Computed values

Task: estimate the r2SCAN+rVV10 result for a short-circuited SrNbO3(001)/wurtzite Al0.67Sc0.33N(0001)/SrNbO3(001) capacitor with SrO-terminated electrodes (8 cation planes thick, ordered alloy with zigzag chains of the rarer cation, cubic perovskite SrNbO3 strained to fit the film, abrupt single-domain model, at the interface that the polarization points away from) (remark: not checked against measurements; an electrode reconstructed).
Answer: number of contacts from film Al to electrode Sr, normalized by interface area 10.9 per nm², minimum d(Al–Sr) across the interface (film Al, electrode Sr) 2.93 Å, mean contact distance between the film's aluminum and the electrode's strontium atoms 3.27 Å, number of contacts from film Sc to electrode Sr, normalized by interface area 9.6 per nm², minimum d(Sc–Sr) across the interface (film Sc, electrode Sr) 3.13 Å and mean contact distance between the film's scandium and the electrode's strontium atoms 3.74 Å

Task: estimate the r2SCAN on HSE06 geometries result for a P atom occupying an Al lattice site (P_Al) in 2H-AlN (charge +1, spin 1/2, about Cs symmetry, nucleus: Al with 4 N at 1.87 to 1.98 Å, 2.86 Å from the atom with the most spin, mean of 2 alike) (remark: this charge is never the stable one; the isotropic part lacks core polarization).
Answer: isotropic hyperfine parameter a for ²⁷Al -9.74 MHz and ²⁷Al anisotropic hyperfine constant b (A∥ = a + 2b) 2.61 MHz

Q: What does r2SCAN+rVV10 give for a shorted capacitor of polar (Pca21) Hf0.5Zr0.5O2 (001) between Mo(110) electrodes (8 cation planes thick, ordered alloy, bcc Mo strained to fit the film, abrupt single-domain model, polarization counted from cubic fluorite, with Ta in place of all the outermost cations and 1/2 O added for each outermost cation at its top interface, at the bottom electrode) (remark: this method missed its lab check; includes any change in the interface's bonding)?
A: The ΔΦ_B for electrons (P away from electrode − P toward electrode) is 0.16 eV, the change in electron barrier height on polarisation reversal (away from the electrode minus towards it, rescaled to a thick film) is 0.18 eV and the effective screening length λ_eff is 0.015 Å.

Task: estimate the PBEsol on rescaled r2SCAN geometries result for a freestanding 0.62 nm (111) film of cubic Cu (space group Fm-3m) (3 monolayers) (remark: this method missed its lab check on elements' work functions).
Answer: Φ 4.88 eV

Q: What does r2SCAN+rVV10//rev-vdW-DF2 give for the (110) surface of Mo3Si (space group Pm-3n) (outer planes as cut: Mo2/Mo2/Mo2/Si2 at depths of 0.0/0.9/1.7/2.6 Å) (remark: not checked against measurements)?
A: The WF is 4.17 eV.

Task: estimate the PBE0-D3(BJ)//ωB97X-D3(BJ) result for the gas-phase dissociative electron attachment e⁻ + Zn(iPr)2 → Zn(iPr)⁻ + iPr (remark: not checked against measurements).
Answer: thermochemical threshold E_th(0 K) 1.63 eV

Q: What does harmonic transition-state theory on r2SCAN+rVV10//rev-vdW-DF2 give for the surface reaction TaF(ads) → Ta(ads) + F(ads) on Si-terminated TaSi2(10-12) (remark: the same calculation in rev-vdW-DF2 missed its lab check on barriers)?
A: The lg(k_fwd/s⁻¹) at 200 °C is -2.6, the lg(k_fwd/s⁻¹) at 300 °C is 0.1, the lg(k_fwd/s⁻¹) at 400 °C is 2.1 and the log10 k_b (s⁻¹ per site, unit coverages) at 300 °C is 13.1.

Task: estimate the HSE06 on r2SCAN geometries result for an In atom (bonded to 6 O at 2.07 to 2.51 Å) in amorphous indium gallium zinc oxide with an atomic ratio of In:Ga:Zn = 2:1:1 (sample 1, generated by quenching, no defect introduced) (remark: such values missed their lab check, which had only other elements; a learned potential made the glass; the sign means little, as η is near 1).
Answer: ¹¹⁵In quadrupolar coupling constant C_Q 235 MHz

Q: What does PBEsol give for polar orthorhombic (Pca21) Hf0.5Zr0.5O2 with Ca on 3.12% of the cation sites and compensating vacancies on 1.56% of the O sites ((111) film at +1% biaxial strain, one quasi-random Zr16Hf15CaO63 cell, lowest unconstrained path found for polarization reversal in 32 formula units) (remark: not checked against measurements)?
A: The polarisation switching barrier is 34.6 meV per formula unit.

Q: What does optB88-vdW//rev-vdW-DF2 give for the reaction cyclo[C(CC)CHCHCHCHCH]* + O* → cyclo[C(CC)CCHCHCHCH]* + OH* on Mo(111) (remark: not checked against measurements)?
A: The energy change of the surface reaction, each species adsorbed on its own is 0.35 eV.

Task: estimate the HSE06 ΔSCF on r2SCAN geometries result for an O atom (neighbours Ga at 1.88 Å (which has 4 O), Ga at 1.92 Å (5 O), In at 2.11 Å (4 O); 3.41 Å from the defect) at an O vacancy (charge 0; the missing O was bonded to 2 In and 2 Zn; nearest metals In at 1.8 Å, In at 2.2 Å, Zn at 2.5 Å and Zn at 2.6 Å) in amorphous InGaZnO4 with a low mass density of 5.24 g cm⁻³ (remark: not checked against measurements; a learned potential made the glass).
Answer: ΔBE(O 1s) relative to the O mean in the defect-free film -0.16 eV

Task: estimate the transition-state theory on r2SCAN+rVV10 result for the etch step *Co + *Br → CoBr(g) (the Co is an adatom, and takes Br from the terrace) on Co(0001) with 1.2 Br/nm² on the terrace (periodic surface cell, 0.84 nm² in area) (remark: not checked against measurements; the products lie above the transition state).
Answer: base-10 logarithm of the rate constant over the barrier, in s⁻¹, at 25 °C 10.4, base-10 logarithm of the rate constant over the barrier, in s⁻¹, at 250 °C 11.3 and base-10 logarithm of the rate constant over the barrier, in s⁻¹, at 600 °C 11.8

Q: What does HISS give for a Si dangling bond (backed by two Si and one O) near the interface of HfO2 on Si(001) (0.4 Å into the Si from interface 1, the upper (001) face of Si against HfO2, total charge 0, reaction: Si• + HF → Si-F + H) (remark: one path at one site in one model; the released atom ends up bonded, not free; an end point may not be fully relaxed; the path dips below its start; the reactants have a lower arrangement; not checked against measurements)?
A: The ΔE = E_final − E_initial is -1.03 eV.

Q: What does B2GP-PLYP-D3(BJ)//ωB97X-D3(BJ) give for the gas-phase dissociative ionization e⁻ + In(MeCp) → In⁺ + MeCp + 2 e⁻ (remark: not checked against measurements)?
A: The thermochemical threshold E_th(0 K) is 8.96 eV.

Task: estimate the r²SCAN result for a Zn atom (bonded to 4 O; 2.56 Å from the defect) at interstitial H (charge -1; as a hydroxyl; nearest metals In at 2.4 Å, Zn at 2.5 Å, Zn at 2.6 Å, Zn at 2.8 Å and Zn at 2.9 Å) in amorphous InZnO_x (In/Zn = 1/3) (remark: not checked against measurements; a learned potential made the glass; it may ionize in a larger cell; metals trap two of the electrons, and in HSE06 such forms are almost never as stable as charge +1; includes a lasting rearrangement of the glass; without the cell's charged background, about 0.2 eV higher per unit of positive charge; with the core hole its sign may differ).
Answer: Zn 1s binding energy shift without final-state effects, relative to the Zn average in the defect-free film 0.04 eV and initial-state chemical shift of the Zn 1s XPS binding energy from the same atom's defect-free value -0.50 eV

Q: What does rev-vdW-DF2 give for the decomposition of adsorbed SiIN(C(CH3)(NCH3))(CH3) to adsorbed SiN(C(CH3)(NCH3))(CH3) and an adsorbed iodine atom on the silicon-terminated (111) surface of CoSi2 (remark: this method missed its lab check)?
A: The reaction barrier measured from the adsorbed reactant is 0.70 eV.

Task: estimate the HSE06 ΔSCF on r2SCAN geometries result for a Ga atom (with a share of the trapped electrons; neighbours O at 1.82, 1.89 and 2.00 Å; nearest metal Zn at 2.39 Å; 3.39 Å from the defect) at interstitial H (charge -1; as a hydroxyl; nearest metals Ga at 2.4 Å, Zn at 2.5 Å, Zn at 2.5 Å, Zn at 2.6 Å and Zn at 3.0 Å) in amorphous GaZnO_x (Ga/Zn = 1/5) (remark: not checked against measurements; a learned potential made the glass; it may ionize in a larger cell; metals trap two of the electrons, and in HSE06 such forms are almost never as stable as charge +1; includes a lasting rearrangement of the glass; without the cell's charged background, about 0.2 eV higher per unit of positive charge).
Answer: ΔBE(Ga 2p) relative to the Ga mean in the defect-free film -0.71 eV

Task: estimate the HSE06 result for a Pt atom occupying a Mg lattice site (Pt_Mg) in B1 MgO (ground-state configuration in each charge state) (remark: the supercell may bias an open shell's anisotropy; not checked against measurements).
Answer: change in defect formation energy at -1.5% volumetric strain under hydrostatic deformation, charge state +1, Fermi level at the VBM 81 meV, change in defect formation energy at +1.5% volumetric strain under hydrostatic deformation, charge state +1, Fermi level at the VBM -77 meV, formation energy relative to the unstrained crystal at -2% biaxial strain in the (001) plane, most stable orientation, defect charge +1, Fermi energy at the valence band edge 41 meV, formation energy relative to the unstrained crystal at +2% biaxial strain in the (001) plane, most stable orientation, defect charge +1, Fermi energy at the valence band edge -180 meV, ΔE_form (-1% strain, uniaxial stress ∥ [110], q = +1, E_F at VBM, most stable orientation) 26 meV and ΔE_form (+1% strain, uniaxial stress ∥ [110], q = +1, E_F at VBM, most stable orientation) -10 meV

Q: What does HSE06 give for interstitial N in a stack of amorphous Al2O3 between Ru(0001) electrodes (1.1 Å from the electrode's outer plane at interface 1, 10.5×10¹³ per cm²) (remark: one site in one model; run without spin)?
A: The Bader electrons gained by the electrode from the defect is -0.81 and the net atomic charge of N from Bader analysis is -0.92 e.

Task: estimate the r2SCAN+rVV10 result for SiCl4 adsorbed on zinc-blende ZnS(110), with one H2S for each top Zn, a third of them split into SH and H (molecular adsorption, coverage 0.82 nm⁻²).
Answer: shortest non-bonded adsorbate Cl to surface S distance 3.50 Å and largest change in Si-Cl bond length on adsorption 0.010 Å

Q: What does rev-vdW-DF2 give for the reaction 2 [AlCl3]2(g) + 1/2 [ScCl3]2(g) + 6 H2(g) → Al3Sc(s) + AlCl3(g) + 12 HCl(g) (remark: this method missed its lab check, putting depositions too far uphill)?
A: The ΔE_el for the reaction is 14.93 eV, the reaction free energy ΔG(T = 200 °C, p_i = 1 bar for each gas) is 11.76 eV, the reaction free energy ΔG(T = 300 °C, p_i = 1 bar for each gas) is 11.12 eV and the reaction free energy ΔG(T = 400 °C, p_i = 1 bar for each gas) is 10.48 eV.

Q: What does r2SCAN molecular dynamics give for the recoil ejection of Si from the surface of p(2×2) asymmetric-dimer model of clean Si(100) (kick 50° from the outward normal at a random open azimuth to the Si atom, which has 3 Si-Si bonds to the surface and is outermost, 1.18 nm² cell at 0 K, one trajectory after a recoil of 14.27 eV)?
A: The E_⊥(Si) at t = 100.7 fs is 0.21 eV.

Q: What does ωB97M-V/SMD//B3LYP-D4 give for HCl attack on a Ga(OH)2(H2O)-AsH2 cluster representing GaAs with Ga–As bond rupture in aqueous medium (3 extra explicit H2O, [preassociated etchant] = 1 M, direct route, no adduct) (remark: this method missed its lab check; the change with temperature is unreliable; a lower path may exist; the metal has fewer neighbors than in many solids, so may react far more easily than its film; the metal may hold too few waters; ωB97M-V's barriers on metals are below measured ones)?
A: The overall free-energy barrier ΔG‡ (80 °C, largest climb from the reactants or any earlier minimum, even an off-pathway one) is 90.4 kJ mol⁻¹ and the decadic logarithm of the Eyring–Polanyi rate per bond in s⁻¹ at 80 °C with the pre-formed etchant complex at 1 mol dm⁻³ is -0.5.

Task: estimate the LAK + Boltzmann transport with a constant relaxation time result for hexagonal BaPt (space group P63/mmc) (structure optimized with r2SCAN) (remark: the same calculation in r2SCAN missed its lab check on Hall coefficients for a constant mean free path; a component's sign depends on the scattering that is assumed).
Answer: weak-field ordinary Hall coefficient at 295 K with the magnetic field along the a axis 22.0 ×10⁻¹⁰ m³/C, initial slope dρ_H/dB of the ordinary Hall resistivity at 295 K for B ∥ c (negative if electron-like) 4.70 ×10⁻¹⁰ m³/C and ordinary ⟨R_H⟩ (295 K, B → 0, orientation average) 16.2 ×10⁻¹⁰ m³/C

Task: estimate the PBE0-D3(BJ) result for gaseous AlMeCl2(AsH3).
Answer: Al-L bond length (L bound through C) 1.938 Å, Al-L bond length (L bound through Cl) 2.125 Å, Al-L bond length (L bound through As) 2.631 Å, IAO charge on the central Al 0.91 e and q_Bader(Al), central atom 2.35 e

Task: estimate the r2SCAN+rVV10 result for wurtzite ZnO doped with Ga (4.17% of cation sites), charge-compensated by cation vacancies (2.08% of cation sites) (zero stress, one Zn45Ga2O48 special quasirandom structure (SQS)).
Answer: crystal density 5.697 g/cc, effective frequency of polar phonons polarized perpendicular to c 400 cm⁻¹ and effective polar phonon frequency parallel to c 357 cm⁻¹

Q: What does DD-r2SCAN give for a Sb atom occupying a Ga lattice site (Sb_Ga) in hexagonal GaN (net magnetization 0 μB (q = +2), 1 μB (q = +1))?
A: The configuration coordinate displacement ΔQ for the +2/+1 transition is 1.96 amu^½ Å and the maximum ionic displacement between the +2 and +1 charge states is 0.16 Å.

Task: estimate the HSE06 at r2SCAN's lattice result for interstitial O in bixbyite In2O3 (space group Ia-3) (charge 0, C1 symmetry).
Answer: O-O bond distance at the defect site 1.456 Å

Task: estimate the PBEsol on rescaled r2SCAN geometries result for the V_Si–N complex in orthorhombic TiSi2 (space group Fddd) (remark: not checked against measurements).
Answer: log10 of the vacancy concentration per host atom required to trap 50% of the N at 100 °C -18.0, log10 of the vacancy concentration per host atom required to trap 50% of the N at 400 °C -10.3 and log10 of the vacancy concentration per host atom required to trap 50% of the N at 800 °C -6.7

Task: estimate the scalar-relativistic ωB97M-V result for an isolated pair of neutral W atoms (lowest electronic state found, relative to the separate atoms) (remark: not checked against measurements; lacks spin-orbit coupling, which matters here).
Answer: pair interaction energy at an interatomic distance of 1.1 Å 155.6 eV, pair interaction energy at an interatomic distance of 1.2 Å 91.58 eV, pair interaction energy at an interatomic distance of 1.3 Å 52.64 eV, pair interaction energy at an interatomic distance of 1.4 Å 28.87 eV, pair interaction energy at an interatomic distance of 1.5 Å 14.54 eV and pair interaction energy at an interatomic distance of 1.6 Å 6.146 eV

Q: What does HSE06 on r2SCAN geometries give for a Ga atom (bonded to 4 O at 1.83 to 1.96 Å) in amorphous indium gallium zinc oxide with an atomic ratio of In:Ga:Zn = 2:3:1 (sample 2, generated by quenching, no defect introduced) (remark: such values missed their lab check; a learned potential made the glass)?
A: The ⁷¹Ga C_Q is 29.1 MHz.

Task: estimate the r2SCAN+rVV10 result for the reaction O-Ti(NMe2)3* + H2O → O-Ti(NMe2)2(OH)* + HNMe2 (co-reactant's ligand exchange; following O-H* + Ti(NMe2)4 → O-Ti(NMe2)3* + HNMe2; the grafted Ti is bonded to one O of the surface) on anatase TiO2(001) ALD starting surface with 4.7 terminal hydroxyls (OH) per nm² (slab model with a 1.28 nm² lateral cell).
Answer: d(H–N) at the TS (bond formed) 1.41 Å, d(Ti–O) at the TS (bond formed) 2.22 Å, TS bond length of the O–H bond that is cleaved 1.12 Å, TS bond length of the Ti–N bond that is cleaved 2.05 Å and lower bound on the size of the imaginary frequency along the reaction coordinate at the TS 589 cm⁻¹